Computed values

r²SCAN-D4//ωB97X-D3(BJ) predicts that the gas-phase dissociative ionization e⁻ + OsBr3 → OsBr2 + Br⁺ + 2 e⁻ (remark: not checked against measurements) has a thermochemical threshold at 0 K of 14.99 eV.

PBEsol on r²SCAN+rVV10 geometries gives a free-standing (101) film of 6 cation layers cut from tetragonal (P42/nmc) HfO2 (indexed on a 3.6 × 3.6 × 5.2 Å cell, bare, doped with 2 N for O and 1 O vacancy per 45 Å² cell, dopants in the outermost cation layer) (remark: the same calculation in r2SCAN+rVV10 missed its lab check; the doped film is only metastable; the doped film is only metastable with the dopants in the middle) an energy change on dopant segregation from the middle of the slab (negative if energetically preferred) of -0.281 eV per N.

HSE06 hybrid DFT gives a silicon dangling bond backed by two Si and one Ge near the interface of HfO2/SiO2 on Si0.5Ge0.5(001) biaxially strained to Si (0.6 Å deep in Si0.5Ge0.5 from interface 4, the bottom (001) face of Si0.5Ge0.5 in contact with SiO2) (remark: one site in one model; one charge is only metastable; this method failed its lab check on Si and SiC) an E(+1/0) − E_V, with E_V of Si0.5Ge0.5 of -0.37 eV.

HSE06 hybrid DFT predicts that a germanium monovacancy next to interstitial fluorine in zinc-blende SiGe (space group F-43m) (atomically ordered alloy, global-minimum geometry for each charge state q) (remark: it may have changed its form; a charge isn't stable at this strain; not checked against measurements) has a strain-induced change in formation energy of the defect in charge state -2 with the Fermi level at the valence band maximum, most favourable orientation, (001) biaxial strain of -2% of -391 meV and a strain-induced change in formation energy of the defect in charge state -2 with the Fermi level at the valence band maximum, most favourable orientation, (001) biaxial strain of +2% of -388 meV.

r²SCAN+rVV10 gives Nb grown pseudomorphically on W(100) (remark: this method missed its lab check on wetting; the slab's magnetism may be an artefact) a layer 1 addition energy per atom, relative to the equilibrium bulk metal (negative: wets) of -1.02 eV, a layer 2 addition energy per atom, relative to the equilibrium bulk metal of -0.06 eV, a layer 3 addition energy per atom, relative to the equilibrium bulk metal of -0.09 eV, a formation energy of the first monolayer per unit area, from the bulk metal and the bare substrate of -1.63 J/m^2, a mean adatom binding energy in the first ML, gas-phase atom reference (positive = bound) of 7.78 eV and an energy per atom to bury the first monolayer beneath the top substrate layer of 0.99 eV.

PBE0-D3(BJ)//ωB97X-D3(BJ) predicts that the gas-phase dissociation GaMe2(NSi2H6) → GaMe2 + NSi2H6 (remark: not checked against measurements) has a dissociation energy at 0 K of 4.16 eV.

RPBE//r²SCAN+rVV10 gives the reaction Zr(CO)* + 4 F* → Zr vacancy + ZrF4(CO)(g) at a top Zr atom (originally bonded to 6 F) on β-ZrF4(100) (1.54 nm² cell) (remark: not checked against measurements) an energy cost of releasing the etch product from the surface into the gas phase of 0.40 eV.

scalar-relativistic MP2 predicts that a neutral Sb atom interacting with a neutral La atom in vacuum (CM-frame energies, classical scattering off the repulsive wall of the lowest electronic state found) (remark: not checked against measurements; less sure, as one determinant describes the pair poorly) has a momentum-transfer cross section at 1000 eV of 2.15 Å² and a momentum-transfer cross section at 3000 eV of 1.14 Å².

HSE06-D3(BJ)//r²SCAN+rVV10 predicts that a neutral P atom on Si's site in chlorine-covered silicon (110) surface (in-plane supercell area 1.25 nm²) (remark: r2SCAN+rVV10 missed its lab check; includes the strain of a crowded layer; its electronic state is in doubt) has a surface segregation energy referenced to layer 6, negative if favored of 0.42 eV, an E(layer 2) − E(layer 6) of -0.05 eV, a total-energy difference E_3rd layer − E_6th layer of 0.05 eV, an energy change on moving the atom from the sixth to the fourth layer of 0.02 eV and a segregation energy from the sixth atomic layer to the top atomic layer, with that site's Cl gone to the gas as ½ Cl2 (negative if favourable) of 0.21 eV.

r2SCAN meta-GGA gives Zn-Sn co-doped wurtzite AlN with 4.17% Zn and 4.17% Sn on the cation sites (0 GPa, Al44Zn2Sn2N48 quasirandom supercell, single configuration) (remark: the same calculation in r2SCAN+rVV10 missed its lab check) a thickness-extensional coupling factor squared, k_t² of 6.2 %.

ωB97M-V/C-PCM//B3LYP-D4 predicts that Si–Cl bond cleavage in SiCl3-Cl by HF2⁻ in aqueous solution (3 additional explicit water molecules, 1 M etchant, associative pathway, not the lowest path found) (remark: this method missed its lab check) has a maximum Gibbs energy rise from the reactants or any minimum to a later transition state at 25 °C of 48.4 kJ mol⁻¹.

PBE0-D3(BJ)//ωB97X-D3(BJ) gives the Cl⁻ + AlClBr⁺ ion-pair channel of gas-phase AlCl2Br under electron impact (remark: not checked against measurements) a thermochemical threshold at 0 K of 9.05 eV.

HSE06 hybrid DFT predicts that V_O–N complex near the a-Al2O3/a-InGaZnO4 interface (0.4 Å deep in a-Al2O3, measured from interface 2) (remark: one site in one model; includes a wider rearrangement of the stack; this method missed its lab check) has a defect level (+2/-1) above E_V of a-InGaZnO4 of 1.98 eV.

r²SCAN+rVV10 gives rock-salt MgO with 4 Be for Mg in 16 formula units (lowest arrangement found, stress-free, space group Pmn21, pseudocubic axes a ≤ b ≤ c) (remark: not checked against measurements) a unit-cell dimension a of 4.167 angstrom, a lattice constant b of 4.167 angstrom, a unit-cell edge length c of 4.168 angstrom, a V_cell/Z of 18.10 Å3 and a maximum deviation from 90° of the angles between lattice vectors of 0.6 deg.

r2SCAN meta-GGA predicts that Nb-substituted beta-Ga2O3 (C2/m, Ga-site fraction 2.5%, dopant concentration 9.5×10²⁰ cm⁻³) (ordered array of neutral impurities, 6 nearest-neighbor O, pure host's r2SCAN lattice, local symmetry C_s, spin-orbit coupling neglected) (remark: the same calculation in HSE06 missed its lab check; dopant states pin the Fermi level, so the carrier count is an estimate) has a computed doping-induced band gap change between the host-like band edges of 0.096 eV.

r²SCAN+rVV10 gives MeCHO adsorbed on hydroxylated anatase TiO2(001), with 4.7 terminal OH per nm² (coverage 0.78 × 10¹⁴ cm⁻², molecular state) (remark: the real surface's reconstruction is left out; at best metastable, as a reacted form is lower in r2SCAN+rVV10) a sum of the net atomic Bader charges over the adsorbate of 0.06 e and a vacuum level shift ΔE_vac due to adsorption of -0.73 eV.

HSE06 hybrid DFT predicts that interstitial hydrogen next to interstitial hydrogen in 4H-carborundum (spin magnetic moments of 1 and 0 μB in charge states -1 and -2, respectively) (remark: one charge is never the lowest (negative U); the pair isn't bound at some charges) has a configuration coordinate displacement ΔQ for the -1/-2 transition of 1.08 amu^½ Å and a ΔR_max between charge states -1 and -2 of 0.24 angstrom.

PBE0-D3(BJ)//ωB97X-D3(BJ) gives the gas-phase dissociative ionization e⁻ + BMeI → BMe⁺ + I + 2 e⁻ (remark: not checked against measurements) a thermochemical threshold at 0 K of 11.34 eV.

DFT (PBEsol) gives Lu-doped wurtzite GaN with Lu on 16.7% of cation sites ((0001)-oriented film at -2% biaxial strain, single Ga40Lu8N48 special quasirandom structure) (remark: not checked against measurements) a thickness-extensional coupling factor squared, k_t² of 1.7 %.

ωB97M-V/SMD//B3LYP-D4 gives the aqueous cleavage of the Si-N bond of Si(NH2)3-NHCH3 (a cluster model of SiCN) by water (3 further explicit waters, in pure water, associative path) (remark: this method missed its lab check; ωB97M-V's Si-N barriers are far below those from measured etch rates) a maximum Gibbs energy rise from the reactants or any minimum to a later transition state at 25 °C of 63.3 kJ mol⁻¹ and a common logarithm of the transition-state theory (TST) rate per bond per second in pure water at 25 °C of 1.7.

transition-state theory on r²SCAN+rVV10 gives bis(ethylcyclopentadienyl)ruthenium adsorbed on a full inhibitor layer of trimethoxy(propyl)silane (bound by Si(nPr)(OMe)3 + H* → SiC5H13O2* + CH4O; 2.0 per nm²) on native oxide of tungsten, modeled as amorphous WO3 with 4.1 OH per nm² (surface cell area 1.46 nm², p = 10 Pa) (remark: not checked against measurements; one patch of a glass that a learned potential made; with estimated vibrations) a log10(equilibrium coverage) of the molecularly adsorbed species at 250 °C, as a fraction of sites and with reactions neglected of -7.7.

r²SCAN+rVV10 on r²SCAN geometries predicts that cleavage through a sheet of Be on Si sites in the (111) plane of Si (space group Fd-3m) (1.95 Be per nm² or 1 per 4 primitive cells of the plane, neutral cell, cut between atomic planes 2.36 Å apart) (remark: not checked against measurements; may depend on the slab's thickness; less certain, as the guest may lift the face's reconstruction) has a change in relaxed work of separation per Be atom (bulk-to-surface segregation energy, negative if embrittling) of -1.83 eV, a relative shift of the relaxed separation work from the pure-crystal value of -17.3 % and a relaxed work of separation W_sep (both surfaces combined) of 2.73 J/m^2.

transition-state theory on ωB97M-V//r²SCAN+rVV10 gives the reaction [C6H5S]* + Ru(tmm)(CO)3 → [C6H5S]Ru(tmm)(CO)2* + CO (Ru(tmm)(CO)3 = tricarbonyl(trimethylenemethane)ruthenium) at a full inhibitor layer of benzenethiol (bound by PhSH + NH2* → C6H5S* + NH3; 3.4 per nm²) on a-Si3N4 surface bearing 4.3 NH2 groups and 4.3 NH groups per nm² (surface cell area 1.16 nm², p = 10 Pa) (remark: not checked against measurements; a higher saddle may lie on the way; an unconfirmed saddle; its edge-sharing tetrahedra may be unusually reactive; one patch of a glass that a learned potential made; the slab has a lower form; with estimated vibrations) a log10(k/s⁻¹) from the adsorbed state at 250 °C of -15.5.

B2GP-PLYP-D3(BJ)//ωB97X-D3(BJ) predicts that the gas-phase ion-pair formation e⁻ + Ru(chd)(CO)3 → Ru(chd)(CO)2⁻ + CO⁺ + e⁻ (chd: 1,3-cyclohexadiene) (remark: not checked against measurements) has a thermochemical threshold at 0 K of 14.63 eV.

PBEsol + Kubo-Greenwood predicts that randomly placed P atoms on Si sites in NiSi2 (space group Fm-3m) (5.8 per 100 lattice sites, or 9% of the Si sites, atoms at rest, averaged over directions) (remark: not checked against measurements) has a residual resistivity ρ_0 of 28.1 μΩ cm and a residual resistivity per unit defect concentration of 4.8 μΩ cm per % of sites.

r²SCAN on r²SCAN+rVV10 geometries gives a surface Ir atom (bonded to 9 Ir, and to N and Hf of the adsorbate; 0.2 Å above the adsorbate-free surface's top heavy atom; one of 2 alike) beside the adsorbed product of the step Hf(NMe2)4 → Hf(NMe2)3* + NMe2* on clean Ir(111) surface (surface coverage 0.98 nm⁻²) (remark: the product may have lower forms) a net Bader charge of the iridium atom in the ground state of -0.02 e and a final-state Bader charge of Ir, including the core-hole charge of -0.16 e.

ωB97M-V//ωB97X-D3(BJ) predicts that the gas-phase dissociation MoO2Cl2(SMe2)⁻ → MoOCl2(SMe2) + O⁻ (remark: not checked against measurements; a ground state's spin is unsure) has a dissociation energy at 0 K of 6.16 eV.

r²SCAN+rVV10 predicts that 1-methoxy-2-methyl-2-propanol adsorbed on α-cristobalite SiO2(101) with 4.9 single silanols per nm² (coverage 0.61 × 10¹⁴ cm⁻², molecular state) has a sum of the net atomic Bader charges over the adsorbate of 0.05 e and a vacuum level shift ΔE_vac due to adsorption of -0.49 eV.

transition-state theory on PBEsol gives Rh/Rh(111), single adatom at a B-type step with alternating Rh and Co edge atoms (remark: the same calculation in r2SCAN+rVV10 missed its lab check on barriers; the added element's arrangement is assumed) a hopping rate per path along the step edge, at its foot, at 25 °C of 35 s⁻¹, a hopping rate per path along the step edge, at its foot, at 100 °C of 4700 s⁻¹, a hopping rate per path along the step edge, at its foot, at 250 °C of 1.2e+06 s⁻¹ and a hopping rate per path along the step edge, at its foot, at 400 °C of 2.7e+07 s⁻¹.

r2SCAN meta-GGA gives interstitial Cu in amorphous InGaZnO4 (charge: +1, configurational average over supercells) (remark: not checked against measurements; a learned potential made the glass; a lower path may be missing) a migration barrier over 10 Å from the lowest-energy site of 1.84 eV.

r²SCAN-D4//ωB97X-D3(BJ) gives the gas-phase ion-pair formation e⁻ + NEt3 → CH3CH2N(CH2CH2)CH2CH3⁺ (rearranged) + H⁻ + e⁻ (parent molecule: triethylamine) (remark: not checked against measurements) a thermochemical threshold at 0 K of 7.90 eV.

r²SCAN + Landauer transport predicts that Mn at the coherent twin boundary of a Σ3 (111)[1-10] symmetric tilt bicrystal of fcc Cu (substitutional at Cu site, 6.02 solute atoms/nm²) (remark: this method missed its lab check on pure metals' clean boundaries; the solute hardly binds there; the solute's site lies off the boundary plane; what a magnetic solute adds depends strongly on the functional; may not be converged) has a specific resistance, ↑ spin channel only of 0.0973 fΩ m² and an AR_↓ of 0.791 fΩ m².